{"compound": "RuRhCo2", "space_group": "R-3m", "method": "MACE-MPA-0 (machine-learned potential)", "lowest optical-branch frequency at the BZ center (negative for an imaginary mode) [cm⁻¹]": 85.01}
{"compound": "WS2", "space_group": "P63/mmc", "method": "HSE06 hybrid DFT", "calculated band gap E_g [eV]": 1.37, "expt.": "band gap 1.4 eV (indirect, bulk)"}
{"compound": "TiTaAlC", "space_group": "P-6m2", "method": "MACE-MPA-0 (machine-learned potential)", "total energy minus that of the P-3m1 configuration in which 0% of pairs are unlike [meV atom⁻¹]": -5.977}
{"compound": "LiCNS", "space_group": "P63mc", "method": "DFT (PBEsol)", "elastic stiffness constant C13 [GPa]": 10.73, "elastic stiffness constant C33 [GPa]": 66.57, "elastic stiffness constant C44 [GPa]": 3.31, "VRH Poisson's ratio": 0.360, "longitudinal acoustic velocity (polycrystalline average) [km/s]": 4.147, "shear sound speed (polycrystalline) [km/s]": 1.938}
{"compound": "WReS4", "space_group": "P-6m2", "method": "rev-vdW-DF2", "density of states within about 0.2 eV of the Fermi energy [states/eV per atom]": 0.543, "spin polarisation of the electronic states near the Fermi level [%]": 14.71, "largest local spin magnetic moment μ_spin [μ_B]": 0.404}
{"compound": "InGaPSb", "space_group": "R3m", "system": "-0.5% biaxial strain in the (0001) plane", "method": "r2SCAN+D3(BJ)-ATM", "energy difference ΔE with respect to the unstrained lattice [meV atom⁻¹]": 0.574, "⟨σ_∥⟩ (tension positive) [GPa]": -0.660}
{"compound": "In2GaSe4", "system": "sheet, +3% biaxial strain in its plane", "method": "PBE+D3(BJ)", "density of states within about 0.2 eV of the Fermi energy [states/eV per atom]": 0.414}
{"compound": "ScZn2S3F", "space_group": "P-6m2", "method": "PET-MAD-S 1.6 (machine-learned potential)", "G_Hill [GPa]": 13.12, "Young's modulus (Voigt–Reuss–Hill average) [GPa]": 37.85, "elastic stiffness constant C11 [GPa]": 160.7, "elastic stiffness constant C12 [GPa]": 121.5, "elastic stiffness constant C13 [GPa]": 58.30, "elastic stiffness constant C33 [GPa]": 190.8}